Computed values

Formula, Space group, System, Functional, Result
Zn3As2S6, I-43m, -, r²SCAN, shear modulus 18 GPa; Young's modulus 47 GPa
Pb2Dy2O7 (lead dysprosium oxide), Fd-3m, -, r²SCAN, density 9.37 g/cm³; energy above competing phases -35 meV/atom
MoBO3, R-3c, "double counting: following, kelvin: 600", "r2SCAN+DMFT at 600 K, paramagnetic", paramagnet's gap by DMFT 2.3 eV; paramagnet's largest lasting local moment along one axis by DMFT 2.85 μB; largest instantaneous local moment along one axis by DMFT 3.00 μB
LuCuO3 (lutetium copper oxide), Pnma, -, "r2SCAN+U+rVV10 with independent particles and r2SCAN+U+rVV10's gap, at long wavelengths", long-wave birefringence by independent particles 0.193; long-wave refractive index by independent particles 3.32
GaSbI6, R-3, -, HSE06+D3, computed least direct gap 2.69 eV; density 4.98 g/cm³; energy above competing phases 47 meV/atom
CaNi3B (calcium nickel boride), Pm-3m, -, r²SCAN, net magnetic moment 0.16 μB/atom
Na2WMoO6 (sodium tungsten molybdenum oxide), Fm-3m, -, r²SCAN, density 6.03 g/cm³; energy above competing phases 21 meV/atom; cohesive energy 5.53 eV/atom; states at Fermi level 0.22 per eV per atom
Zn2ZrTiN4 (zinc zirconium titanium nitride), P3m1, -, GGA-PBEsol, net magnetic moment 0.00 μB/atom
Si3As11, Pm, -, r2SCAN+rVV10, volume 23.6 Å³/atom
Pb3Ga4Al6GeO20, C2/m, temperature: 300, "Boltzmann equation in PET-MAD, on a structure that the potential relaxed and DFT didn't", "mean lattice thermal conductivity at 300 K by the Boltzmann equation in a learned potential 1.69 W/(m K); lattice thermal conductivity in its best direction at 300 K by the Boltzmann equation in a learned potential 1.76 W/(m K); lattice thermal conductivity in its worst direction at 300 K by the Boltzmann equation in a learned potential 1.58 W/(m K); ratio of the best direction's lattice thermal conductivity to the worst's at 300 K by the Boltzmann equation in a learned potential 1.11; mean lattice thermal conductivity with one isotope of each element at 300 K by the Boltzmann equation in a learned potential 1.70 W/(m K); mean width of the phonons, as a share of their frequency, at 300 K by the Boltzmann equation in a learned potential 2.40 %"
HfNbMoGa2, Cmmm, spin-orbit: if heavy, "the Boltzmann equation for a metal (r2SCAN, scaled by Ziman's formula, with PBEsol's spin-orbit correction)", "phonon-limited resistivity at 77 K by Ziman's formula in r2SCAN, with any correction for spin-orbit coupling 2.88 μΩ cm"
Cu2InGaO4 (copper indium gallium oxide), P-3m1, (10-10) slab, r²SCAN, surface energy 0.68 J/m2
Si27As4, I-43m, -, r2SCANh, volume 20.5 Å³/atom
Al4As2S3, Cmc2_1, -, r2SCAN+rVV10, shear modulus 29 GPa; Young's modulus 72 GPa
MgInMoF6 (magnesium indium molybdenum fluoride), Imma, wavelength: 193, HSE06 with independent particles, absorption coefficient at 193 nm on HSE06's bands 35.91 per μm; electronic permittivity by independent particles on HSE06's bands 2.59; Abbe number on HSE06's bands 19.3
NiHfGe2O7, P1, -, r²SCAN, net magnetic moment 0.00 μB/atom